Computed values

SrAg3 (Pnma)
functional: r2SCAN+SOC
energy of formation: -0.21 eV/atom

AlIn<sub>6</sub>Sb<sub>7</sub> (R3, no. 146)
functional: DFT-LDA
energy of formation: -0.10 eV/atom

Zr<sub>4</sub>Se<sub>3</sub>S (C2, no. 5)
functional: HSE06 hybrid DFT
energy of formation: -1.62 eV/atom

CeAgAuGa2 (P4/nmm)
functional: r2SCAN meta-GGA
remark: doubtful
energy of formation: -0.52 eV/atom

Cu<sub>2</sub>Ir<sub>3</sub> (R-3m, no. 166)
functional: PET-OMat-S (machine-learned potential)
energy of formation: 0.07 eV/atom

VGe2 (P6222)
functional: HSE06 hybrid DFT
energy of formation: -0.18 eV/atom

MgTiAg4 (Cmmm)
functional: SevenNet-0 (machine-learned potential)
energy of formation: -0.04 eV/atom

Ga<sub>2</sub>GeO<sub>5</sub> (C2/c, no. 15)
functional: DFT (PBEsol)
energy of formation: -1.79 eV/atom

ScC<sub>2</sub> (C2/c, no. 15)
functional: r2SCAN meta-GGA
energy of formation: -0.35 eV/atom

CuLa<sub>3</sub>N<sub>3</sub> (P4/mmm, no. 123)
functional: HSE06 hybrid DFT
energy of formation: -1.15 eV/atom

Ba3Lu2O6 (I4/mmm)
functional: DFT (PBEsol)
energy of formation: -3.11 eV/atom

La<sub>6</sub>PAs<sub>5</sub> (C2/m, no. 12)
functional: BLYP
remark: doubtful: it includes the strain energy of another functional's geometry
energy of formation: -1.62 eV/atom

Cu2ZnGeS4 (Ama2)
functional: r2SCAN+D3(BJ)
remark: doubtful: it includes the strain energy of another functional's geometry
energy of formation: -0.61 eV/atom

Ba7Sb3N2 (I4/mmm)
functional: PET-MAD-S 1.6 (machine-learned potential)
energy of formation: -1.09 eV/atom

Al5N2P2Sb (R3m)
functional: mBEEF
remark: doubtful: it includes the strain energy of another functional's geometry
energy of formation: -0.53 eV/atom

Sn<sub>6</sub>Ge<sub>5</sub>C (P3m1, no. 156)
functional: r2SCAN meta-GGA
energy of formation: 0.35 eV/atom